Formula, Symmetry, Case, measured, Functional, Result
tetragonal Cs2CuAuBr6, "I4/mmm, no. 139", -, -, r2SCAN+rVV10, computed band gap 0.4 eV
hexagonal Ti3Ir2In3 (11-20) surface, "P-62m, no. 189", -, -, r²SCAN, surface energy 1.8 J/m²
Ni3Pt2, P-1, (-121) surface, -, r²SCAN, surface energy 1.8 J/m²
tetragonal Hf4NiIr, "I422, no. 97", -, -, r²SCAN, density 14.23 g/cm³; energy above competing phases 44 meV/atom; cohesive energy 6.73 eV/atom; states at Fermi level 1.24 per eV per atom
monoclinic Mg7HgGa16Te16Se16, "C2, no. 5", -, -, HSEsol, computed band gap 2.2 eV
monoclinic Cu2HgGeTeSe3 (110) surface, "Cm, no. 8", -, -, r2SCAN+rVV10, surface energy 0.5 J/m²
Zr6Tl2O, Fm-3m, -, -, r²SCAN, volume 20 Å³ per atom
orthorhombic NbRhGe (112) surface, "Pnma, no. 62", -, -, r²SCAN, work function 4.6 eV
Ta2Mo2O11, R-3m, -, -, r2SCAN+D4, bulk modulus 53 GPa
tetragonal SrNiSi3, "I4mm, no. 107", -, -, r²SCAN, formation energy -0.4 eV per atom
Pb2SeS, R-3m, -, -, HSE, "complexity factor of the holes in HSE06 2.1; hole mass in HSE06, in the lightest direction 0.09 mₑ; hole mass in HSE06, in the heaviest direction 0.10 mₑ; least vertical distance from the holes' band to the next, near its edge, in HSE06 1.59 eV; assured complexity factor of the holes in HSE06 0.8; assured density-of-states mass of the holes in HSE06 0.08 mₑ"
Ag3InGa2Se6, I-4, -, -, HSE06+D3, volume 25 Å³ per atom
CsCl-type IrAl, -, -, -, r²SCAN, shear modulus 131 GPa; Young's modulus 335 GPa
orthorhombic PdPt4 (015) surface, "Immm, no. 71", -, -, r²SCAN, work function 5.6 eV
alpha-Fe2O3, "R-3c, no. 167", -, "formation enthalpy = -196.5 kcal/mol, or -1.7042 eV/atom (α, 298 K)", r2SCAN+U+rVV10, formation energy -1.7 eV per atom
half-Heusler LiZnP (110) surface, -, -, -, r²SCAN, surface energy 0.7 J/m²